DFT results

With r²SCAN on r²SCAN+rVV10 geometries, we obtain for a C atom (in C5H5Ru; bonded to H, 2 C and Ru; one of 5 alike) of the adsorbed product of the step O-H* + RuCp2 → O-Ru(C5H5)* + CpH on α-cristobalite SiO2(101) with 4.9 single silanols per nm² (coverage 0.61 per nm²) (remark: the product may have lower forms) a Bader charge of C (ground state) of -0.06 e, a Bader charge of C (with the core hole, counting its charge) of -1.16 e, an adsorbate's gain of Bader electrons with the core hole (which overstates the charge transfer) of 0.16 and a range of the initial-state C 1s shifts over the like atoms (highest less lowest) of 0.18 eV.